Within r2SCAN, interstitial B at the coincidence interface of tetragonal MoSi2(110) with O-terminated α-quartz SiO2(0001) (one solute atom per 1.59 nm², matched at 9:7 surface cells, rotated by 19°, SiO2 strained by 4.4% and 4%) (remark: not checked against measurements; an idealized interface, with no sites tried inside the SiO2; the partner has distorted; the conductor would break within itself first; the fracture surfaces are metastable; the bare oxygen-rich face may have a lower form) is found to have an E_seg^FS, interstitial solute from bulk MoSi2 to the MoSi2 fracture surface (negative = bound) of -2.52 eV.